r²SCAN ΔSCF on r²SCAN+rVV10 geometries run on 4H-SiC(0001), with one OH on each top Si atom, surface O atom (bonded to Si; accepting an H bond from N, accepting 2 H bonds from O; level with the adsorbate-free surface's top heavy atom) beside reacted Zr(NMe2)4 (turned into C8H26N4Zr (with H2 from the slab, on O)), coverage 1.02 per nm² (remark: its lab check passed, but had no case like this; an idealized termination; other products may be lower) finished: O 1s XPS binding energy referred to the vacuum level of the surface before adsorption and calibrated to a single measured peak = 533.98 eV
rev-vdW-DF2 run on bare Mo(110) with adsorbed AlMe2Cl, coverage 0.89 per nm², intact (remark: at best metastable, as a reacted form is lower in r2SCAN+rVV10) finished: shortest Al_ads–Mo_surf bond distance = 2.72 angstrom
r²SCAN-D4//ωB97X-D3(BJ) run on gaseous N(OH), name: hydroxonitrogen (remark: not checked against measurements) finished: ionisation energy (vertical) = 10.54 eV, adiabatic ionization energy = 9.95 eV
non-spin-polarized r²SCAN+rVV10//rev-vdW-DF2 in VASP run on the reaction I2* → 2 I* on tetragonal MoSi2(112) (remark: the same calculation in rev-vdW-DF2 missed its lab check; these minima needn't be the lowest) finished: forward activation energy from the local minimum immediately preceding the transition state = 0.046 eV, reverse activation barrier from the local minimum immediately after the transition state = 2.065 eV
harmonic transition-state theory on optB88-vdW//rev-vdW-DF2 run on the reaction SiBr4* → SiBr3* + Br* on Si-terminated NbSi2(10-12) (remark: the same calculation in rev-vdW-DF2 missed its lab check on barriers) finished: log10 of the rate constant of the forward reaction in s⁻¹ at 200 °C = 9.3, log10 of the rate constant of the forward reaction in s⁻¹ at 300 °C = 9.9, log10 of the rate constant of the forward reaction in s⁻¹ at 400 °C = 10.3, log10 of the reverse reaction rate per site in s⁻¹ at unit coverages and 300 °C = -2.7, log10 of the reaction probability per incident gas molecule at 300 °C = -1.6
PBEsol + Landauer transport run on bcc Mo(110) / 4 atomic planes of bcc Ta(110) / fcc Cu(111) junction, listed from the bottom up, matched at 7:7:9 surface cells, strained by up to 3.9%, each crystal's close-packed rows turned from the last one's by 0° then 6° (remark: the same calculation in r2SCAN missed its lab check on sharp joins of pure metals; an idealized interface) finished: RA product = 2.05 fΩ m², mean reflection coefficient for electrons arriving from the bottom Mo layer = 71.0 %, 1 − T̄ for electrons incident from the upper Cu (T̄ = mean transmission probability) = 69.2 %, area-normalized Landauer conductance = 0.3426 ×10¹⁵ S/m²
HSE06 on r²SCAN geometries run on non-crystalline In-Zn oxide of metal composition In:Zn = 1:1, O atom (bonded to 1 In and 3 Zn at 1.95 to 2.17 Å), defect-free, quenched sample 3 (remark: such values missed their lab check; a learned potential made the glass) finished: electric quadrupole coupling constant C_Q of the O-17 nucleus = -3.19 MHz
DFT (r2SCAN) run on low-density amorphous InGaZnO4 (4.75 g/cm³), In atom (with a share of the trapped electrons; neighbours O at 2.02, 2.03 and 2.12 Å; nearest metal Ga at 2.80 Å; 1.83 Å from the defect) at an O vacancy (charge 0; the missing O was bonded to 2 In and 1 Ga; nearest metals In at 1.7 Å, Ga at 1.7 Å, In at 1.8 Å, Zn at 3.4 Å and In at 3.8 Å) (remark: a learned potential made the glass) finished: defect-induced increase in the s-electron population of the atom's sphere = 0.05
DFT (r2SCAN) run on β-Si3N4 (P63/m), Si on N's site next to a vacancy of N, on the N site with 3 Si neighbours at a mean 1.73 Å and the N site with 3 Si neighbours at a mean 1.74 Å, net spin 0 μB at charge +2 and 1 μB at charge +1, in a metastable form at charge +2 (remark: such energies were too low in their lab check) finished: vertical emission energy for radiative capture of an electron by the defect in charge state +2 = 3.09 eV, vertical optical transition energy for hole ionization at q = +2 = 1.89 eV
RPBE//rev-vdW-DF2 run on AlB2-type TiB2 (P6/mmm, No. 191) (remark: not checked against measurements) finished: ΔE_f = -1.04 eV atom⁻¹; vs experimental value: formation enthalpy = -72.7 kcal/mol (298 K, equilibrium N2 pressure)
DFT (r2SCAN) run on an O vacancy in amorphous Ga-Zn oxide (Ga:Zn = 5:1), 174-atom sample no. 6 (remark: a learned potential made the glass; not checked against measurements; the RPA puts such levels lower in energy) finished: energy separation E_C − E_T for the +2/0 transition between the lowest-energy sites of the two charge states = 0.10 eV
r²SCAN+rVV10 run on Pca2₁ ZrO2 with 6.25% Al on cation sites, compensated by vacancies on 1.56% of O sites, (111) film at +1% biaxial strain, one quasi-random Zr30Al2O63 cell, single domain, axis 1 the long one and 3 along the polarization as counted from fluorite (remark: not checked against measurements) finished: piezoelectric constant e33 = -1.21 C m⁻², piezoelectric constant e31 = -1.56 C m⁻², piezoelectric constant e32 = -1.97 C m⁻², piezoelectric constant e15 = -0.25 C m⁻², piezoelectric constant e24 = 1.13 C m⁻²
PBEsol + Kubo-Greenwood run on Ru2Al3 (I4/mmm, No. 139), randomly distributed Al vacancies, 3.0 per 100 lattice sites, or 5% of the Al sites, atoms at rest, averaged over directions (remark: not checked against measurements) finished: residual resistivity ρ_0 = 49.9 uOhm cm, residual resistivity per unit defect concentration = 17 μΩ cm per % of sites
a collision-limit estimate on ωB97M-V//PBE0-D3(BJ) run on gas-phase reaction AlEt3(NH3) → AlEt3 + NH3 (remark: not checked against measurements) finished: upper-bound log10 k(p→∞) at 200 °C, with k in s⁻¹ = 6.6, upper-bound log10 k(p→∞) at 300 °C, with k in s⁻¹ = 8.4, upper-bound log10 k(p→∞) at 400 °C, with k in s⁻¹ = 9.7
scalar-relativistic r²SCAN run on pair of neutral Li and O atoms in vacuum, lowest electronic state found, the interaction energy over the bare nuclei's repulsion (remark: not checked against measurements) finished: screening function Φ(R = 1.2 Å) = -0.00449, screening function Φ(R = 1.3 Å) = -0.00919
transition-state theory on r²SCAN+rVV10 run on bare Si0.5Ge0.5(100), with buckled dimers (p(2×2)), BCl3 adsorbed, 1.22 nm² cell (remark: not checked against measurements; one random arrangement of the alloy) finished: Arrhenius parameter E_a of molecular desorption at 250 °C = 0.32 eV, log₁₀ of the Arrhenius prefactor for desorption of the intact molecule, in s⁻¹, at 250 °C = 15.4, log10 of the molecular desorption rate constant in s⁻¹ at 150 °C = 11.5, log10 of the molecular desorption rate constant in s⁻¹ at 250 °C = 12.3, log10 of the molecular desorption rate constant in s⁻¹ at 350 °C = 12.8, log10 of the molecular desorption rate constant in s⁻¹ at 450 °C = 13.1
rev-vdW-DF2 run on Ru in place of one N atom in the top plane of the TiN(100) surface, Ru relaxes off the site (remark: this method missed its lab check on pure metals) finished: substitution energy (Ru taken from solid Ru, N returned to gaseous NH3 minus 3/2 H2) = 3.47 eV, impurity segregation energy, E(this site) − E(same site type 4.3 Å deep) = -4.13 eV
r²SCAN+rVV10 run on clean Si(001)-2×1, reaction PH3(g) → PH2* + H* (dissociative adsorption; PH2 goes to the Si atom and H to the P atom) at the two atoms of one dimer (bare Si and bare P), 2.36 nm² cell finished: transition-state interatomic distance of the P–Si bond made in the reaction = 2.29 angstrom, transition-state interatomic distance of the H–P bond made in the reaction = 1.91 angstrom, R(P-H) in the transition-state geometry, bond broken = 1.60 angstrom, ν_i(TS), lower bound = 967 cm⁻¹
DFT (PBEsol) run on α-cristobalite SiO2(101) with a single-silanol density of 4.9 nm⁻², band of the antisymmetric Zr-Cl stretch of Cl bonded to Zr (one mode per cell) at the reacting site after the step Hf-O-H* + ZrCl4 → Hf-O-ZrCl3* + HCl (earlier: HfCl4 binds at O-H and loses Cl as HCl, then H2O replaces the grafted group's Cl with OH, releasing HCl (three times)), 1.6 nm² cell (remark: the product may have lower forms) finished: average bond length for the stretching mode = 2.340 angstrom
HISS run on an O vacancy with added N near the interface of amorphous SiO2 on amorphous InGaZnO4 (model 2), 0.4 Å into the amorphous SiO2 from interface 1 (remark: one site in one model; includes a wider rearrangement of the stack; not checked against measurements) finished: binding energy E_b referenced to an isolated N atom, positive for a bound state, with the defect charge unchanged at +1 = 3.57 eV, binding energy E_b referenced to an isolated N atom, positive for a bound state, with the defect charge unchanged at 0 = 3.95 eV, nitrogen binding energy (positive when bound, relative to the free atom) for E_F at the top of the valence band of amorphous InGaZnO4 = 1.32 eV, E_bind of N (isolated-atom reference, positive = stable against loss of the atom), E_F at mid-gap of amorphous InGaZnO4 = 3.29 eV, dissociation energy for release of a free N atom, E_F = E_CBM of a-InGaZnO4 = 5.53 eV
r²SCAN+rVV10 run on a free-standing (11-20) film of 3 cation layers cut from wurtzite (P63mc) ZnO, bare (remark: not checked against measurements) finished: avg. bond length of surface O (CN = 3) = 1.90 angstrom, mean QTAIM charge of surface O with 3 nearest-neighbour cations = -1.22 e
LAK ΔSCF on r²SCAN geometries run on amorphous oxide with a metal composition of In:Ga:Zn = 4:2:3, nearest metal to an H on metal at an O vacancy holding two H (charge 0) (remark: not checked against measurements; a learned potential made the glass) finished: In 3d BE shift vs. the defect-free film's In mean (average of 8 In sites) = -0.03 eV, lowest In 3d chemical shift from the mean indium binding energy in the defect-free film (8 sites where the atom is indium) = -0.29 eV, XPS binding-energy shift of In 3d from the indium average in the defect-free film (highest value among 8 sites where the probed atom is In) = 0.14 eV, 1σ spread of the In 3d core-level binding-energy shift over 8 sites where that atom is In = 0.14 eV
optB88-vdW//rev-vdW-DF2 run on the reaction Al(iPr-amd)(CH3)2* → Al(iPr-amd)(CH3)* + CH3* on Al/Co-terminated CoAl(110), iPr-amd: N,N'-diisopropylacetamidinate (remark: the same calculation in rev-vdW-DF2 missed its lab check) finished: E_a from the adsorbed reactant = 0.13 eV, E_TS − E(gas-phase reactant) = -1.28 eV
ωB97M-V//ωB97X-D3(BJ) run on gas-phase ion-pair formation e⁻ + HfCl(OMe)2 → HfCl(OMe)⁺ + OCH3⁻ + e⁻ (remark: not checked against measurements) finished: thermochemical threshold at 0 K = 10.40 eV
LC-ωPBE-D3(BJ)/SMD//B3LYP-D4 run on solution reaction HF + Ti(OH)3(OTi(OH)3) → TiF(OH)3 + Ti(OH)4 (solvent: water), undissociated molecules at 1 mol/L in pure water, no explicit solvent (remark: checked against only a few measurements; the continuum hydrates HF too weakly) finished: Δ_rG(25 °C) = -39.4 kJ/mol
r²SCAN-D4/SMD//B3LYP-D4 with no outer waters run on ligand exchange [TaO(OH)3(H2O)2] + C4H4O4 → [Ta(C4H2O4)(OH)3(H2O)] + 2 H2O in water, ligand, in any protonation state: maleate (remark: not checked against measurements, and ωB97M-V/SMD's mean absolute error on binding constants is 8.1 log units) finished: log K at 25 °C = 6.8
DFT (r2SCAN) run on polar orthorhombic (Pca21) HfO2 with Ba on 3.12% of the cation sites and compensating vacancies on 1.56% of the O sites, (001) film at +1% biaxial strain, one quasi-random Hf31BaO63 cell, uniform polarization reversal with oxygen crossing the cation planes, through Pbcm (remark: not checked against measurements) finished: activation barrier for ferroelectric switching = 176.8 meV per formula unit, E_reversed − E_initial (dopants fixed in place) = -0.1 meV per formula unit, half the switched polarization along c = 68.0 μC cm⁻²
r²SCAN+rVV10 run on Sn(NMe2)4 adsorbed on bare rutile SnO2(110), coverage 0.78 per nm², intact finished: deformation energy of the surface = 0.96 eV, adsorbate deformation energy = 0.95 eV, interaction energy of the deformed adsorbate and surface = -5.19 eV, ΔE_c,nl on adsorption (nonlocal dispersion term) = -1.05 eV
a collision-limit estimate on CCSD(T)//PBE0-D3(BJ) run on gas-phase reaction TaMeCl4 → TaCl4 + Me (remark: not checked against measurements) finished: upper-bound log10 k(p→∞) at 200 °C, with k in s⁻¹ = -6.6, upper-bound log10 k(p→∞) at 300 °C, with k in s⁻¹ = -2.3, upper-bound log10 k(p→∞) at 400 °C, with k in s⁻¹ = 0.7
optB88-vdW//r²SCAN+rVV10 run on pristine Pt(111), reaction [C4H9S]* + HfCl4 → Cl* + [C4H9S]HfCl3 at a full inhibitor layer of butanethiol (bound by BuSH → C4H9S* + ½ H2; 5.4 per nm²), less one molecule per cell,, 1.67 nm² cell (remark: not checked against measurements) finished: overall reaction energy, separated reactants to separated products = 0.89 eV
r²SCAN on HSE06 geometries run on GaAs, H_i-V_As pair, charge -1, spin 1/2, about C1 symmetry, nucleus: As with 4 Ga at 2.44 to 2.48 Å, 2.48 Å from the atom with the most spin (remark: this charge is never the stable one; the isotropic part lacks core polarization; in a test radical the isotropic part was over 25% off the all-electron value) finished: Fermi contact hyperfine constant of ⁷⁵As = 132 MHz, axial hyperfine interaction parameter b for ⁷⁵As (where A∥ = a + 2b) = 16.6 MHz
LAK on r²SCAN geometries run on 4H-SiC (P63mc) with Ge on 0.781% of the Si sites (3.8×10²⁰ cm⁻³), periodic array of neutral dopants, site beside 4 C (hexagonal), at the undoped r2SCAN lattice, site symmetry 3m, no spin-orbit coupling (remark: not checked against measurements; another form is close in energy, and other methods may prefer it) finished: CB velocity ratio (doped/undoped, corrected for zone folding, at the E_F expected for 1 e⁻ per dopant) = 0.99, Bloch character of the unfolded conduction band at the filling level for one electron per dopant atom = 100 %, Ge contribution to the conduction band at the energy reached by filling it with one electron per dopant = 0.4 %, site-projected conduction-band weight (replaced atom, before doping, at the level reached with one electron per dopant) = 0.6 %